DFT results

1. Tl2Ag2PaSe4 (C2/m): HSE06 hybrid DFT calculated least direct gap 1.59 eV
2. ZrAuGa (F-43m): r2SCAN meta-GGA mean electron mass 0.48 electron masses